Computed values

Rh at the Σ7 (321)[-111] symmetric tilt grain boundary in bcc Mo (one solute atom per 0.93 nm²) was studied in RPBE (remark: the same calculation in r2SCAN missed its lab check), where its segregation energy from a substitutional site in bulk Mo (negative if bound) (most stable site) equals -1.10 eV.